Simulation summary

BaGe2LaRu2 in #99, neutral Ge-site vacancy (site 1 of 2), 24-atom supercell
functional: HSE06
remark: doubtful: the average over energy may be far from the value at the Fermi level itself, and can even change the other way
DOS near E_F (about ±0.4 eV): 0.441 states/eV per atom

N3ZnZr4 in #194, neutral Zr-site vacancy (6-fold site), 48-atom supercell
functional: r2SCAN
DOS near E_F (about ±0.4 eV): 0.417 states/eV per atom